Simulation summary

1. NaCuTe (Pnma): DD-r2SCANH with spin-orbit coupling excess of the least direct gap over the band gap by DD-r2SCANH 0.00 eV